DFT results

r²SCAN-D4//ωB97X-D3(BJ) gives gaseous ReI (name: rhenium monoiodide) (remark: a ground state's spin is unsure) a quintet electronic energy relative to the septet of 0.49 eV. B2GP-PLYP-D3(BJ)//ωB97X-D3(BJ) gives gaseous Mo(MeCp)⁻ (septet, anion of: (methylcyclopentadienyl)molybdenum) (remark: the quintet is spin-contaminated, so the true gap may differ much) a quintet electronic energy relative to the septet of 0.52 eV.